| Formula | Space group | Functional | Remark | Excess enthalpy over a mechanical mixture of Cmcm BiF₃ and Cmcm SbF₃ [meV atom⁻¹] |
|---|---|---|---|---|
| BiSbF₆ | Amm2 | PET-MAD-S 1.6 (machine-learned potential) | doubtful: the cell and its end members may not have kept one structure | 9.824 |